Calculations on an O atom (bonded to 2 In and 2 Zn; 3.44 Å from the defect) at interstitial H (charge -1; as a hydroxyl; nearest metals Zn at 2.4 Å, Zn at 2.6 Å, In at 2.8 Å, In at 2.8 Å and In at 2.9 Å) in a-InGaZnO$_4$ with HSE06 on r²SCAN geometries (remark: such values missed their lab check; a learned potential made the glass; it may ionize in a larger cell; metals trap two of the electrons, and in HSE06 such forms are almost never as stable as charge +1) yield a quadrupole coupling C_Q of ¹⁷O of -2.02 MHz.